Computed values

[PET-OMat-S (machine-learned potential)] BaIrAl2In2 (Pmc21): heat of formation = -0.37 eV per atom
[MACE-MPA-0 (machine-learned potential)] Ta3V2Pd (Cmmm): heat of formation = -0.10 eV per atom
[MACE-MPA-0 (machine-learned potential)] Hg4Ag2Pd3 (Fmm2): heat of formation = -0.06 eV per atom
[MACE-MPA-0 (machine-learned potential)] Y3Sc3In2N8 (P2/m): heat of formation = -1.28 eV per atom
[DFT (PBEsol)] Cs2SrSe2O8 (R-3m): heat of formation = -1.62 eV per atom
[DFT (r2SCAN)] MgSc2Mn (P4/mmm) (remark: doubtful: it includes the strain energy of another functional's geometry): heat of formation = 0.02 eV per atom
[hybrid DFT (HSE06)] NbAu2Zn3 (P4/mmm) (remark: doubtful: it includes the strain energy of another functional's geometry): heat of formation = -0.18 eV per atom
[r2SCAN+SOC] BaMgH4 (Cmcm): heat of formation = -0.50 eV per atom
[MACE-MPA-0 (machine-learned potential)] CaScCu2Ge2 (P-3m1): heat of formation = -0.57 eV per atom
[MACE-MPA-0 (machine-learned potential)] Ti4CuSi4 (C2/m): heat of formation = -0.66 eV per atom
[BLYP] BaIn2Ir4Sn4 (I-42m) (remark: doubtful: it includes the strain energy of another functional's geometry): heat of formation = -0.31 eV per atom
[DFT (LDA)] CaNi4Si6 (I-42m) (remark: doubtful: it includes the strain energy of another functional's geometry): heat of formation = -0.40 eV per atom
[SevenNet-l3i5 (machine-learned potential)] Y6Ga2O (Fm-3m): heat of formation = -0.91 eV per atom
[PET-OMAD-S+D3(BJ) (machine-learned potential)] CdHg3ZnTe5 (Imm2): heat of formation = -0.14 eV per atom
[HSE06+D3(BJ)] Hf2TaSSe5 (Cm), isolated sheet, 1L (remark: doubtful: it includes the strain energy of another functional's geometry): heat of formation = -1.17 eV per atom
[DFT (r2SCAN)] La2YScO6 (P21/c): heat of formation = -3.85 eV per atom